Calculated properties

- P2Se2O9 (Cc), neutral Se-site vacancy, Wyckoff position 4a at (0.03, 0.46, 0.04), Se-rich limit: DFT-r2SCAN ΔEf without atomic relaxation 7.89 eV, change in total magnetization 2 μB
- B2 NiAl (Pm-3m), neutral Al-site vacancy, Al-rich: DFT-r2SCAN ΔEf without atomic relaxation 2.82 eV
- NiNb3S6 (P6_322), neutral Nb-site vacancy, Wyckoff position 2a at (0, 0, 0), Nb-rich limit: DFT-r2SCAN ΔEf without atomic relaxation 5.36 eV
- Lu2Ru2O7 (Fd-3m), neutral Ru vacancy, Ru-rich: DFT-r2SCAN ΔEf without atomic relaxation 6.75 eV
- Ba3CrN3 (P6_3/m), neutral N-site vacancy, N-rich: DFT-r2SCAN ΔEf without atomic relaxation 3.46 eV
- ZnAl2GeN4 (I-42m), neutral Ge vacancy, Ge-rich: DFT-r2SCAN ΔEf without atomic relaxation 9.33 eV
- Mg3MoN4 (Pmn21), neutral Mo vacancy, Mo-rich: DFT-r2SCAN ΔEf without atomic relaxation 15.16 eV
- Ag2ZnSiO4 (Pc), neutral Si-site vacancy, Si-rich: DFT-r2SCAN ΔEf without atomic relaxation 14.80 eV
- InSiTe (R-3m), neutral In-site vacancy, In-rich: r²SCAN+rVV10 ΔEf without atomic relaxation 3.11 eV
- ZrMo2O8 (C2/m), neutral Mo-site vacancy, Mo-rich: r²SCAN+rVV10 ΔEf without atomic relaxation 17.95 eV, change in total magnetization 2 μB
- D019 Mn3Ga, neutral Ga-site vacancy, Ga-rich: DFT-r2SCAN ΔEf without atomic relaxation 2.54 eV
- ordered Sn0.5Ge0.5Te (R3m), neutral Ge-site vacancy, Ge-rich: r²SCAN+rVV10 ΔEf without atomic relaxation 0.16 eV
- Mn2HfS4 (P4122), neutral Hf vacancy, Hf-rich: DFT-r2SCAN ΔEf without atomic relaxation 8.66 eV
- rock-salt HoTe (Fm-3m), neutral Ho vacancy, Ho-rich: r²SCAN+rVV10 ΔEf without atomic relaxation 0.12 eV
- Gd2Ru2O7 (Fd-3m), neutral Ru-site vacancy, Ru-rich: DFT-r2SCAN ΔEf without atomic relaxation 6.72 eV
- Ba2Hf7O16 (R-3), neutral Hf-site vacancy, 18f (0.0, 0.37, 0.88), under hafnium-rich growth conditions: DFT-r2SCAN ΔEf without atomic relaxation 18.54 eV, change in total magnetization 2 μB